Computed values

PtIrMo4Nb2 in No. 6; PBEsol; DOS within ~0.2 eV of EF: 1.115 states/eV per atom